Simulation summary

Compound & Symmetry & Theory & Shear modulus [GPa] & Modulus of elasticity [GPa] & Poisson's ratio ν & ρ_calc [g/cm3] & Bulk modulus −V(∂P/∂V) [GPa] & Universal anisotropy index A^U \\
\hline
HoNi4B & P6/mmm & DFT (r2SCAN) & 85.5 & 221 & 0.29 & 9.47 & 178 & 0.05 \\
SrAu4Zn6 & P-6m2 & DFT (r2SCAN) & 18.3 & 51.6 & 0.41 & 10.5 & 94.9 & 0.45 \\
Mg2GaGe & P2_1/m & DFT (r2SCAN) & 33.8 & 85.1 & 0.26 & 4.02 & 57.6 & 0.93 \\
Ca2CrTiO6 & P2_1/c & r2SCAN+U & 111 & 279 & 0.26 & 4.23 & 193 & 0.06 \\